Simulation summary

Within r²SCAN, CuIn3P2S2 (P-4m2) is found to have a me* (∥ ab) of 0.094 m_0 and an electron effective mass along the c axis of 0.074 m_0.

Mg14FeSn (P-6m2) was studied in r2SCAN with spin–orbit coupling, where its magnetocrystalline anisotropy energy per unit volume equals 0.26 MJ/m³, its magnetocrystalline anisotropy energy equals 0.55 meV per magnetic atom and its spin magnetization equals 0.10 T.